Simulation summary

| crystal | symmetry | functional | result |
|---|---|---|---|
| hexagonal Mn3MgBa2N4 | No. 187 | r²SCAN | largest atomic moment 3.24 μB; magnetisation 0.00 T; size of the spin polarisation at Fermi level 0.00 %; lead of parallel spins over the best other order -39.8 meV per magnetic atom |
| hexagonal Nb2Cu3N3S | No. 194 | r2SCAN+rVV10 | net magnetic moment 0.00 μB per atom |